Calculated properties

Crystal	System	Theory	Remark	Forward activation barrier from the adsorbed reactant [eV]
the reaction CH3CH2OH* → CH3CHOH* + H* on Mo(110) precovered with 2.3 acac per nm²	1.75 nm² cell, acac: acetylacetonate	RPBE//rev-vdW-DF2	the layer has a lower arrangement that the search missed; the reactant is unbound in this method, so this means little	1.30